DFT results

Crystal	Space group	System	Theory	Calculated electronic band gap [eV]
As6 Cu4 N12 O1	I-43m, no. 217	at a pressure of 3 GPa	PBEsol+DMFT	3.21